Computed values

Calculations on a Mo(110)/Si₃Ge(112) [diamond structure (110)] stack with r²SCAN+rVV10 (remark: this method failed a lab check: work of separation) yield an interfacial work of separation of 3.86 J m-2.
With r²SCAN+rVV10, we obtain for an Ag(110)/CaPtO₃(010) stack, fit 3 (remark: this method failed a lab check: work of separation) an interfacial work of separation of 2.17 J m-2.
Calculations on a Pd₅B₂(201)/Cu(111) stack with r²SCAN+rVV10 yield an interfacial work of separation of 3.17 J m-2, a shortest nearest-neighbour distance across the interface of 2.21 angstrom and a CPD of -0.0425 eV.
Calculations on a Pm(0001)/RuAs₂(001) stack with r²SCAN+rVV10 (remark: this method failed a lab check: work of separation) yield an interfacial work of separation of 3.56 J m-2.
Calculations on the BeO(101̄0)/Cr(110) interface with r²SCAN+rVV10 (remark: this method failed a lab check: a work of adhesion's change between two substrates) yield an interfacial work of separation of 1.38 J m-2, a work of adhesion W_ad (at most 2γ_metal) of 1.38 J m-2 and a contact angle of 124 deg.
With r²SCAN+rVV10, we obtain for a Nb₅B₆(010)/YNiSb(100) stack (remark: this method failed a lab check: work of separation) an interfacial work of separation of 2.96 J m-2.
Calculations on a TiSe₂(0001)/Cu(111) stack, fit 4 with r²SCAN+rVV10 yield an interfacial work of separation of 1.26 J m-2, a shortest nearest-neighbour distance across the interface of 2.39 angstrom and a CPD of 0.488 eV.
With r²SCAN+rVV10, we obtain for a BaNb₇O₉(001)/SrAgP(101̄0) stack (remark: this method failed a lab check: work of separation) an interfacial work of separation of 0.775 J m-2.
Calculations on P4/nmm LaOCl(001) on P42/mnm SnO2(110) with r²SCAN+rVV10 yield an interfacial work of separation of 0.549 J m-2, a shortest nearest-neighbour distance across the interface of 2.63 angstrom and an interface dipole Δ of -0.770 eV.
Calculations on an Al(100)/La₃TaO₇(001) stack with r²SCAN+rVV10 (remark: this method failed a lab check: work of separation) yield an interfacial work of separation of 1.01 J m-2.
With r²SCAN+rVV10, we obtain for an YMg(100)/Y₃GaO₆(110) stack (remark: this method failed a lab check: work of separation) an interfacial work of separation of 1.60 J m-2.
Calculations on a Mo(110)/ferroelectric orthorhombic ZrO₂(100) stack, fit 3 with r²SCAN+rVV10 (remark: this method failed a lab check: work of separation) yield an interfacial work of separation of 2.16 J m-2.
With r²SCAN+rVV10, we obtain for R-3m NaYS2(10-14) on Fd-3m Ge(100) an interfacial work of separation of 0.971 J m-2, a shortest nearest-neighbour distance across the interface of 2.44 angstrom and an interface dipole Δ of -1.47 eV.
Calculations on a WTe₂(001)/HgCdTe₂(100) [zincblende (110)] stack with r²SCAN+rVV10 (remark: this method failed a lab check: work of separation) yield an interfacial work of separation of 0.253 J m-2.
With r²SCAN+rVV10, we obtain for a La₂O₂Te(101)/CaSO₄(001) stack, fit 2 an interfacial work of separation of 0.409 J m-2, a shortest nearest-neighbour distance across the interface of 2.25 angstrom and an interface dipole Δ of -1.09 eV.
With r²SCAN+rVV10, we obtain for a SrBi₂Ta₂O₉(100)/SnF₄(001) stack an interfacial work of separation of 0.389 J m-2, a shortest nearest-neighbour distance across the interface of 2.59 angstrom and an interface dipole Δ of 0.0561 eV.
Calculations on Pm-3m TbZn(110) on Pnnm Zr2Se(110) with r²SCAN+rVV10 yield an interfacial work of separation of 2.41 J m-2, a shortest nearest-neighbour distance across the interface of 2.80 angstrom and a CPD of 0.354 eV.
With r²SCAN+rVV10, we obtain for a Cu₃Al(100)/Cs₂P₃(111) stack, fit 2 (remark: this method failed a lab check: work of separation) an interfacial work of separation of 0.575 J m-2.
Calculations on Fm-3m HoS(100) on Fm-3m Cu(111), fit 4 with r²SCAN+rVV10 yield an interfacial work of separation of 1.92 J m-2, a shortest nearest-neighbour distance across the interface of 2.63 angstrom and a CPD of -2.52 eV.
With r²SCAN+rVV10, we obtain for I4/mmm Ca2ZnN2(001) on Pm-3m SrTiO3(100) an interfacial work of separation of 1.33 J m-2, a shortest nearest-neighbour distance across the interface of 1.97 angstrom and an interface dipole Δ of -2.93 eV.
Calculations on a SrS(100)/LuN(100) stack with r²SCAN+rVV10 yield an interfacial work of separation of 0.554 J m-2, a shortest nearest-neighbour distance across the interface of 2.95 angstrom and an interface dipole Δ of -0.461 eV.
Calculations on a Ga₂Se₃(010)/ScNiSb(110) stack with r²SCAN+rVV10 yield an interfacial work of separation of 1.35 J m-2, a shortest nearest-neighbour distance across the interface of 2.24 angstrom and an interface dipole Δ of 0.706 eV.
Calculations on a cubic La₂O₃(110)/SrTiO₃(110) stack with r²SCAN+rVV10 yield an interfacial work of separation of 1.63 J m-2, a shortest nearest-neighbour distance across the interface of 1.92 angstrom and an interface dipole Δ of -2.29 eV.
Calculations on a Sn(101)/Na₂Te(111) stack with r²SCAN+rVV10 (remark: this method failed a lab check: work of separation) yield an interfacial work of separation of 0.400 J m-2.
Calculations on a Pr₂O₂Te(103)/ZnTe(110) stack with r²SCAN+rVV10 yield an interfacial work of separation of 0.608 J m-2, a shortest nearest-neighbour distance across the interface of 2.00 angstrom and an interface dipole Δ of -1.34 eV.
Calculations on an In(101)/Mo₂B(101) stack, fit 3 with r²SCAN+rVV10 yield an interfacial work of separation of 2.83 J m-2, a shortest nearest-neighbour distance across the interface of 2.40 angstrom and a CPD of -0.0967 eV.
Calculations on a LaSn₃(100)/Au(100) stack, fit 3 with r²SCAN+rVV10 yield an interfacial work of separation of 2.27 J m-2, a shortest nearest-neighbour distance across the interface of 2.70 angstrom and a CPD of -1.74 eV.
Calculations on an Ag(100)/NdZn(100) stack with r²SCAN+rVV10 yield an interfacial work of separation of 2.21 J m-2, a shortest nearest-neighbour distance across the interface of 2.51 angstrom and a CPD of 0.149 eV.
With r²SCAN+rVV10, we obtain for a TlBiS₂(101̄4)/Cs₂S(001) stack, fit 2 an interfacial work of separation of 0.632 J m-2, a shortest nearest-neighbour distance across the interface of 2.60 angstrom and an interface dipole Δ of 1.91 eV.
With r²SCAN+rVV10, we obtain for a hexagonal BN(0001)/RbLaSe₂(0001) stack an interfacial work of separation of 0.177 J m-2, a shortest nearest-neighbour distance across the interface of 3.27 angstrom and an interface dipole Δ of 0.0904 eV.
With r²SCAN+rVV10, we obtain for Fm-3m Ag(111) on R-3m Bi2Te2S(0001) (remark: this method failed a lab check: work of separation) an interfacial work of separation of 0.709 J m-2.
Calculations on Pm-3m HfRu(110) on P4mm BaTiO3(110) with r²SCAN+rVV10 (remark: this method failed a lab check: work of separation) yield an interfacial work of separation of 2.35 J m-2.